OFR2 predicts that C substituting for Al (4-fold site) in Ca2Al2O5 (space group Ima2) (1 in 8) has a total spin magnetic moment of the cell of 1 Bohr magnetons and a highest spin magnetic moment among all atomic sites of 0.258 Bohr magnetons.

DFT-r2SCAN gives Cl on the O site (Cl_O) in SrHOBr (space group P6₃mc, hexagonal) (1/8 substitution) a total spin magnetic moment of the cell of 1 Bohr magnetons.

DFT-PBEsol predicts that a neutral S interstitial (Sᵢ) in CrY₃BeS₇ (space group P6₃, hexagonal) (24-atom supercell) (remark: not the ground state) has a total spin magnetic moment of the cell of 6 Bohr magnetons and a highest spin magnetic moment among all atomic sites of 2.620 Bohr magnetons.

DFT-HSE06 predicts that a neutral vacancy on the As sublattice (V_As) (site 1 of 6) in ordered In₀.₂₅Al₀.₇₅P₀.₂₅As₀.₇₅ (space group Pm, monoclinic) (32-atom supercell) (remark: doubtful) has a total spin magnetic moment of the cell of 0.000 Bohr magnetons and a highest spin magnetic moment among all atomic sites of 0.000 Bohr magnetons.

DFT-r2SCAN gives a neutral Na interstitial (Naᵢ) in IrLiNa₂Cl₆ (space group R3, rhombohedral) (40-atom supercell) a total spin magnetic moment of the cell of 1 Bohr magnetons and a highest spin magnetic moment among all atomic sites of 0.229 Bohr magnetons.

DFT-r2SCAN gives a neutral Zn vacancy (site 2 of 3) in Mg3Cd2Zn3O8 (space group P3m1) (48-atom cell) (remark: doubtful: the moment doesn't fit the electron count, so bands are partly filled on this k-mesh) a total spin magnetic moment of the cell of 1.509 Bohr magnetons and a highest spin magnetic moment among all atomic sites of 0.358 Bohr magnetons.

DFT-PBEsol gives Ga on the Cd site (Ga_Cd) (site 2 of 4) in Zn₂Cd₄S₃Te₃ (space group P3m1, trigonal) (1/12 substitution) (remark: doubtful: the moment doesn't fit the electron count, so bands are partly filled on this k-mesh) a total spin magnetic moment of the cell of 0.634 Bohr magnetons and a highest spin magnetic moment among all atomic sites of 0.133 Bohr magnetons.

r2SCAN+rVV10 predicts that a neutral Tc interstitial in CoTcCl6 (space group P-31m) (24-atom cell) (remark: doubtful) has a total spin magnetic moment of the cell of 11 Bohr magnetons.

DFT-PBEsol predicts that a neutral La-on-Ba antisite in Ba2LaRuO6 (space group R-3) (30-atom cell) (remark: not the ground state) has a total spin magnetic moment of the cell of 8 Bohr magnetons and a highest spin magnetic moment among all atomic sites of 1.538 Bohr magnetons.

DFT-r2SCAN predicts that a neutral vacancy on the Cd sublattice (V_Cd) (site 3 of 3) in ordered Cd₀.₇₅Zn₀.₂₅S₀.₅Te₀.₅ (space group P3m1, trigonal) (32-atom supercell) (remark: doubtful) has a total spin magnetic moment of the cell of 0.221 Bohr magnetons and a highest spin magnetic moment among all atomic sites of 0.055 Bohr magnetons.

DFT-PBEsol predicts that Rh on the Mg site (Rh_Mg) (4-fold site) in Nb₆Mg₃O₁₁ (space group P3̄m1, trigonal) (1/6 substitution) has a total spin magnetic moment of the cell of 2.999 Bohr magnetons and a highest spin magnetic moment among all atomic sites of 1.397 Bohr magnetons.

r2SCAN+D3(BJ)-ATM gives a neutral vacancy on the Sb sublattice (V_Sb) in AlRbSbH (space group R3m, rhombohedral) (32-atom supercell) (remark: doubtful: the moment doesn't fit the electron count, so bands are partly filled on this k-mesh) a total spin magnetic moment of the cell of 0.556 Bohr magnetons and a highest spin magnetic moment among all atomic sites of 0.017 Bohr magnetons.